First-principles data

At the PBE+D3 level, 15R-zinc monosulfide (112̄0) (space group R3m) (7.6 Å film) shows a calculated minimum direct energy gap of 2.754 eV. Experimentally, bulk ZnS (zincblende, F-43m) has a band gap of 3.7 eV (300 K).

At the hybrid DFT (HSE06) level, monoclinic TiGe₂O₆ (001) (space group C2) (5.9 Å film) shows a calculated minimum direct energy gap of 4.501 eV.